amorphous In2O3 (a-In2O3), O atom (bonded to 4 In; 3.09 Å from the defect) at an O vacancy with one H 3.8 Å away (charge -1; as H on metal; the missing O was bonded to 3 In; the metals nearest to the vacant site are In at 1.8 Å, In at 1.9 Å, In at 2.2 Å, In at 3.5 Å and In at 3.5 Å) by HSE06 on r2SCAN geometries (remark: such values missed their lab check; a learned potential made the glass; it may ionize in a larger cell; metals trap two of the electrons, and in HSE06 such forms are almost never as stable as charge +1) => C_Q (e²qQ/h) of ¹⁷O -2.17 MHz
amorphous indium gallium zinc oxide with an atomic ratio of In:Ga:Zn = 3:2:1, O atom (bonded to 2 In and 1 Ga; 3.09 Å from the defect) at an O vacancy holding one H (charge -1; as H on metal; the missing O was bonded to 2 In and 2 Ga; nearest metals Ga at 1.7 Å, Ga at 1.9 Å, In at 2.9 Å, In at 3.4 Å and In at 3.4 Å) by HSE06 on r2SCAN geometries (remark: such values missed their lab check; a learned potential made the glass; it may ionize in a larger cell; metals trap two of the electrons, and in HSE06 such forms are almost never as stable as charge +1; includes a lasting rearrangement of the glass) => C_Q (e²qQ/h) of ¹⁷O 4.90 MHz
a-In-Ga-O (cation ratio In:Ga = 3:1), O atom (bonded to 3 In and 1 Ga; 2.66 Å from the defect) at interstitial H (charge +1; as a hydroxyl; nearest metals Ga at 2.2 Å, In at 2.6 Å, In at 2.6 Å, In at 2.7 Å and In at 2.7 Å) by r2SCAN (remark: such values missed their lab check; a learned potential made the glass) => C_Q (e²qQ/h) of ¹⁷O 2.72 MHz, EFG asymmetry parameter η 0.48
a-In-Ga-O (cation ratio In:Ga = 1:5), O atom (bonded to 1 In and 2 Ga; 3.93 Å from the defect) at an O vacancy (charge 0; the missing O was bonded to 1 In and 2 Ga; nearest metals Ga at 1.4 Å, In at 2.0 Å, Ga at 2.7 Å, Ga at 2.9 Å and Ga at 3.3 Å) by r2SCAN (remark: such values missed their lab check; a learned potential made the glass) => C_Q (e²qQ/h) of ¹⁷O 5.84 MHz, EFG asymmetry parameter η 0.73
amorphous Ga2O3, O atom (bonded to 3 Ga at 1.86 to 1.94 Å), defect-free, quenched sample 8 by r2SCAN (remark: such values missed their lab check; a learned potential made the glass) => C_Q (e²qQ/h) of ¹⁷O 6.72 MHz, EFG asymmetry parameter η 0.15
a-Ga-Zn-O (cation ratio Ga:Zn = 1:1), O atom (bonded to 2 Ga and 2 Zn; 3.94 Å from the defect) at interstitial H (charge -1; as a hydroxyl; nearest metals Zn at 2.2 Å, Zn at 2.5 Å, Ga at 2.7 Å, Ga at 2.8 Å and Ga at 3.0 Å) by LAK on r2SCAN geometries (remark: such values missed their lab check; a learned potential made the glass; metals trap two of the electrons; the sign means little, as η is near 1) => C_Q (e²qQ/h) of ¹⁷O 2.36 MHz
amorphous indium gallium zinc oxide with an atomic ratio of In:Ga:Zn = 3:1:1, O atom (bonded to 3 In and 1 Ga at 2.01 to 2.19 Å), defect-free, melt-quenched sample 5 by HSE06 on r2SCAN geometries (remark: such values missed their lab check; a learned potential made the glass) => C_Q (e²qQ/h) of ¹⁷O -1.28 MHz
a-In-Zn-O (cation ratio In:Zn = 5:1), O atom (bonded to 3 In; 2.98 Å from the defect) at an O vacancy with one H 3.7 Å away (charge -1; as H on metal; the missing O was bonded to 3 In; the metals nearest to the vacant site are In at 1.9 Å, In at 2.0 Å, In at 2.4 Å, In at 2.7 Å and Zn at 4.0 Å) by r2SCAN (remark: such values missed their lab check; a learned potential made the glass; the structure isn't a minimum in HSE06; it may ionize in a larger cell; metals trap two of the electrons, and in HSE06 such forms are almost never as stable as charge +1; the sign means little, as η is near 1) => C_Q (e²qQ/h) of ¹⁷O 4.26 MHz, EFG asymmetry parameter η 0.98
amorphous indium gallium zinc oxide with an atomic ratio of In:Ga:Zn = 1:3:6, O atom (bonded to 2 Ga and 1 Zn; 3.93 Å from the defect) at an O vacancy (charge +2; the missing O was bonded to 1 Ga and 2 Zn; nearest metals Zn at 2.3 Å, Zn at 2.4 Å, Ga at 2.5 Å, Zn at 2.9 Å and Ga at 3.0 Å) by LAK on r2SCAN geometries (remark: such values missed their lab check; a learned potential made the glass) => C_Q (e²qQ/h) of ¹⁷O 4.30 MHz
amorphous In-Zn oxide (In:Zn = 1:2), O atom (bonded to 2 In and 2 Zn; 3.02 Å from the defect) at an O vacancy (charge +2; the missing O was bonded to 1 In and 3 Zn; nearest metals Zn at 2.5 Å, In at 2.8 Å, Zn at 2.9 Å, Zn at 3.0 Å and Zn at 3.1 Å) by r2SCAN (remark: such values missed their lab check; a learned potential made the glass) => C_Q (e²qQ/h) of ¹⁷O 2.45 MHz, EFG asymmetry parameter η 0.67
amorphous indium gallium zinc oxide with an atomic ratio of In:Ga:Zn = 1:4:1, O atom (bonded to 2 In and 1 Ga at 1.85 to 2.17 Å), defect-free, melt-quenched sample 6 by HSE06 on r2SCAN geometries (remark: such values missed their lab check; a learned potential made the glass) => C_Q (e²qQ/h) of ¹⁷O 5.29 MHz
a-Ga-Zn-O (cation ratio Ga:Zn = 1:5), O atom (bonded to 1 Ga and 3 Zn; 3.83 Å from the defect) at interstitial H (charge -1; as a hydroxyl; nearest metals Ga at 2.4 Å, Zn at 2.4 Å, Zn at 2.8 Å, Zn at 3.0 Å and Zn at 3.1 Å) by LAK on r2SCAN geometries (remark: such values missed their lab check; a learned potential made the glass; metals trap two of the electrons, and in HSE06 such forms are almost never as stable as charge +1; includes a lasting rearrangement of the glass; the sign means little, as η is near 1) => C_Q (e²qQ/h) of ¹⁷O 3.26 MHz